According to r²SCAN+rVV10, HfO2 (Pbcn, SG 60) with nickel at 3.12% of cation sites, charge neutrality being kept by oxygen vacancies at 1.56% of oxygen sites (zero external stress, random alloy modelled by one Hf31NiO63 SQS) has a mean Bader charge of Ni of 1.30 e, a mean Bader charge of Hf of 2.73 e and a mean Bader charge of O of -1.37 e. According to r²SCAN+rVV10, Ni-doped, O-deficient tetragonal ZrO2 (P42/nmc) with Ni on 3.12% of cation sites and compensating vacancies on 1.56% of O sites (zero external stress, random alloy modelled by one Zr31NiO63 SQS) has a mean Bader charge of Ni of 1.30 e, a mean Bader charge of Zr of 2.69 e and a mean Bader charge of O of -1.35 e. According to r²SCAN+rVV10, antipolar Pbca-ZrO2 with 6.25% of the host cations replaced by nickel and 3.12% of the oxygen sites left vacant to compensate (zero external stress, random alloy modelled by one Zr30Ni2O62 SQS) has a mean Bader charge of Ni of 1.29 e, a mean Bader charge of Zr of 2.68 e and a mean Bader charge of O of -1.34 e. According to r²SCAN+rVV10, polar orthorhombic (Pca21) HfO2 with Ni on 6.25% of the cation sites and compensating vacancies on 3.12% of the O sites (zero external stress, random alloy modelled by one Hf30Ni2O62 SQS) has a mean Bader charge of Ni of 1.30 e, a mean Bader charge of Hf of 2.72 e and a mean Bader charge of O of -1.36 e.